First-principles data

| Compound | Symmetry | Theory | Result |
|---|---|---|---|
| CeGeS4Tl | #2 | r2SCAN+rVV10 | density-of-states mass of conduction electrons 5.3 m0; effective density of states in the conduction band at 300 K 3e+20 cm^-3; energy distance to the next-lowest conduction band with the same spin orientation 0.00 eV; exchange splitting between the conduction band minima of the two spin channels 0.22 eV; hole DOS mass mdh 14 m0; hole effective density of states (Nv) at 300 K 1.3e+21 cm^-3 |
| Br2IMnTl | #11 | r2SCAN+U+rVV10 | density-of-states mass of conduction electrons 1.2 m0; effective density of states in the conduction band at 300 K 3.4e+19 cm^-3; energy distance to the next-lowest conduction band with the same spin orientation 0.36 eV; hole eff. mass 1.3 m0; hole DOS mass mdh 2.5 m0; hole effective density of states (Nv) at 300 K 9.6e+19 cm^-3 |
| cesium lithium fluoride (CsLi2F3) | #63 | r²SCAN | density-of-states mass of conduction electrons 0.57 m0; effective density of states in the conduction band at 300 K 1.1e+19 cm^-3; energy offset of the second conduction band from the first 1.22 eV; hole eff. mass 11 m0; hole DOS mass mdh 12 m0; hole effective density of states (Nv) at 300 K 9.8e+20 cm^-3 |
| rubidium scandium plutonium oxide (Rb2ScPu3O12) | #5 | r²SCAN | density-of-states mass of conduction electrons 6.3 m0; effective density of states in the conduction band at 300 K 3.9e+20 cm^-3; energy distance to the next-lowest conduction band with the same spin orientation 0.02 eV; exchange splitting between the conduction band minima of the two spin channels 0.43 eV; hole eff. mass 12 m0; hole DOS mass mdh 8.7 m0 |
| cesium lanthanum oxide (CsLaO2) | #194 | r²SCAN | density-of-states mass of conduction electrons 1.3 m0; effective density of states in the conduction band at 300 K 3.8e+19 cm^-3; energy offset of the second conduction band from the first 0.41 eV; hole eff. mass 2.7 m0; hole DOS mass mdh 4.2 m0; hole effective density of states (Nv) at 300 K 2.1e+20 cm^-3 |
| scandium vanadium telluride (Sc2VTe4) | #8 | r2SCAN+rVV10 | density-of-states mass of conduction electrons 3.4 m0; effective density of states in the conduction band at 300 K 1.6e+20 cm^-3; energy distance to the next-lowest conduction band with the same spin orientation 0.28 eV; hole eff. mass 0.71 m0; hole DOS mass mdh 0.98 m0; hole effective density of states (Nv) at 300 K 2.4e+19 cm^-3 |
| C5H15B10IO2 | #2 | r2SCAN+rVV10 | density-of-states mass of conduction electrons 6.1 m0; effective density of states in the conduction band at 300 K 3.8e+20 cm^-3; energy offset of the second conduction band from the first 0.04 eV; hole DOS mass mdh 20 m0; hole effective density of states (Nv) at 300 K 2.3e+21 cm^-3; valence-band separation Ev1 − Ev2 0.03 eV |
| KNaFeSi4O10 | P-1 | r2SCAN+U | density-of-states mass of conduction electrons 0.41 m0; effective density of states in the conduction band at 300 K 6.6e+18 cm^-3; energy distance to the next-lowest conduction band with the same spin orientation 0.83 eV; exchange splitting between the conduction band minima of the two spin channels 0.03 eV; hole DOS mass mdh 18 m0; hole effective density of states (Nv) at 300 K 1.9e+21 cm^-3 |